Computed values

| Formula | Symmetry | Case | Theory | Surface energy γ [J/m²] |
|---|---|---|---|---|
| AgFe2InTe4 (111) surface | I-42m, no. 121 | - | r²SCAN+rVV10 | 0.45 |
| V2IrB2 (221) surface | Pnnm, no. 58 | - | r²SCAN | 2.83 |
| Ge3SiTe4 | Pm-3m | (210) surface | r²SCAN+rVV10 | 0.43 |
| La5Ag3 | I4/mcm | (310) surface | r²SCAN | 0.83 |
| As4S3 (031) surface | Pnma, no. 62 | - | r²SCAN+rVV10 | 0.16 |
| NaHoCl4 (11-1) surface | P2/c, no. 13 | - | r²SCAN+rVV10 | 0.30 |
| Mo3Ir (321) surface | Pm-3n, no. 223 | - | LDA | 3.31 |
| TiMoB (010) surface | Cmcm, no. 63 | - | r²SCAN | 2.75 |
| τ-MnAl | P4/mmm | (100) surface | r²SCAN | 1.91 |
| GeTe2 | P-3m1 | (11-21) surface | r²SCAN+rVV10 | 0.38 |
| β-K2SO4-type Cs2SeO4 (100) surface | Pnma, no. 62 | - | r²SCAN | 0.24 |
| LiCu2PS4 (101) surface | I-42m, no. 121 | - | r²SCAN | 0.39 |
| Co2AlSi | Fm-3m | (211) surface | r²SCAN | 2.39 |
| MgZn2Te3 | Cc | (33-1) surface | r²SCAN | 0.33 |
| L12 Fe3Ga (221) surface | - | - | r²SCAN | 2.21 |
| Nb4CoSi (001) surface | P4/mcc, no. 124 | no spin | r²SCAN | 2.68 |